Calculated properties

[LAK + Boltzmann transport with a constant mean free path] Ni₃SrGe₂ in P6₃/mmc, r2SCAN structure (remark: the same calculation in r2SCAN missed its lab check; so anisotropic that a polycrystal's value can lie far from the mean): effective carrier density derived from the magnitude of the averaged Hall coefficient at 295 K = 2.09 ×10²² cm⁻³, Hall mobility μH at 295 K per nanometer of mean free path = 2.27 cm²/Vs
[HSE06-D3(BJ)//r2SCAN+rVV10] chlorinated m-HfO₂(1̄11) with 9.2 Cl/nm², reaction HfH3* + Cl* + H2(g) → HfH4* + HCl(g) at a top Hf atom (originally bonded to 4 O and 3 Cl), 1.31 nm² cell (remark: not checked against measurements; includes the strain of a crowded layer; may include a rearrangement of the surface): ΔE_rxn for the ligand-uptake step = 1.81 eV
[r2SCAN] Hf₀.₅Zr₀.₅O₂:Ge (Pca2₁, Ge on 6.25% of cation sites), (111) film at -1% biaxial strain, one quasi-random Hf15Zr15Ge2O64 cell, uniform polarization reversal with the polar and spacer layers swapping roles (remark: not checked against measurements): transition-state energy for polarization switching, relative to the initial polar state = 28.5 meV per formula unit, E_reversed − E_initial (dopants fixed in place) = -0.2 meV per formula unit, ½ΔP on switching, c-axis component = 43.5 μC cm⁻²
[HSE06 ΔSCF on r2SCAN+rVV10 geometries] Si(100)-(2×1) with the dangling bond of every dimer atom saturated by one F, C atom (in C4H10Ga; bonded to 3 H and C; one of 2 alike) of reacted GaEt3 (split into C4H10FGa (with F from the slab, with no bond to the surface) and C2H5 (on Si)), coverage 0.85 per nm² (remark: not checked against measurements; other products may be lower): C 1s binding energy shift relative to C bonded to 3 H and C in gas-phase GaEt3 = 0.24 eV
[optB88-vdW//rev-vdW-DF2] MoO₂I₂* → MoO₂I* + I* on Mo(110) (remark: this method puts whole depositions too far uphill; a bond is so stretched that an adsorbate may be little more than its pieces): reaction energy for separately adsorbed reactants and products = -0.38 eV
[ωB97M(2) with measured sublimation enthalpies] reaction 1/2 [RuCl2(CO)3]2(g) + HCOOH(g) → Ru(s) + CO2(g) + 3 CO(g) + 2 HCl(g) (remark: the same calculation in ωB97M-V missed its lab check): heat of reaction at 298 K (ΔH) = 2.36 eV
[r2SCAN] InP in F4̄3m, substitutional Ge on the P sublattice at an anti-phase boundary on (110), after sliding sideways from the ideal structure, charge -1 (remark: not checked against measurements; the reference site may not be converged): ΔE_seg (site adjacent to the fault plane, nearest position, negative = segregation favored) = -0.419 eV
[transition-state theory on r2SCAN+rVV10 (no better than guessing on published processes)] bare Cu(111) versus methylated amorphous SiO2 (a model of SiOCH), with 2.8 Si-CH3 and 1.4 OH per nm², initial uptake of pentakis(dimethylamido)tantalum after the inhibitor acetic acid (100 Pa; a layer with a one-molecule gap in each cell wherever it stays, which leaves SiOCH with none), precursor at 10 Pa (remark: this method missed its lab check on sticking probabilities; first steps on ideal surfaces, not a film's selectivity; one patch of a glass that a learned potential made; the slab may have a lower form; this approach missed its lab check on selectivity; uptake on Cu(111) is rough): log10 of the relative uptake rate on Cu(111) versus SiOCH at 150 °C = -16.1, log10 of the relative uptake rate on Cu(111) versus SiOCH at 250 °C = -14.1, log10 of the relative uptake rate on Cu(111) versus SiOCH at 350 °C = -12.7
[ωB97X-D3(BJ)] gas-phase reaction CoCp(CO) + SiF(OH)(OSiH3)2 → CoH(OSiF(OSiH3)2)Cp(CO), second reactant: a molecular model of a silanol beside a fluoride; surface modeled: silica (remark: a species has a lower, rearranged form): entropy of reaction at 298 K and 1 bar = -230.7 J/(mol K), zero-point energy correction to the reaction enthalpy = 5.2 kJ mol⁻¹
[r2SCAN+rVV10] freestanding ZrO₂ membrane with (101) faces and 8 cation layers, derived from the polar oIII polymorph (Pca2_1), polar axis c, at -1.5% biaxial strain, with 1 × (OH⁻ added on the positive face and H⁺ added on the negative face) per 36 Å² cell (remark: not checked against measurements): ratio of mid-film to bulk polar displacement along the bulk polar direction = 110 %, magnitude of the in-plane relative cation–anion displacement in the middle of the slab = 0.231 Å, cation off-centering with respect to the anion sublattice in the middle of the film, toward the positive face = 0.241 Å
[r2SCAN] NbLiO₃ in R3c, cleavage fracture on (112̄0) planes, LiNbO3-type structure, a corrugated cut whose sides interlock by 0.73 Å, with O outermost on both sides (remark: this cut was chosen for its relaxed work, and a flat one may break fewer bonds; on a k-mesh that may miss the band edges): calculated Eg with the two halves rigidly pulled apart by 0.15 Å = 3.92 eV, calculated Eg with the two halves rigidly pulled apart by 0.3 Å = 3.57 eV, calculated Eg with the two halves rigidly pulled apart by 0.45 Å = 3.23 eV, calculated Eg with the two halves rigidly pulled apart by 0.6 Å = 2.94 eV, calculated Eg with the two halves rigidly pulled apart by 0.8 Å = 2.70 eV, calculated Eg with the two halves rigidly pulled apart by 1.05 Å = 2.55 eV
[HSE06] MgO, oxygen divacancy (V_O–V_O), in its lowest form at each charge (remark: the pair may not be bound; a doubtful electronic state; not checked against measurements): lowest principal value of the elastic dipole tensor for q = +2, EF = E_VBM (positive = expansive) = 6.5 eV, elastic dipole tensor, middle principal component, q = +2, EF at VBM, positive if the defect expands the lattice = 7.3 eV, P1 in the +2 charge state for EF = Ev (elastic dipole principal values ordered P1 ≥ P2 ≥ P3, positive for dilatation of the crystal) = 7.7 eV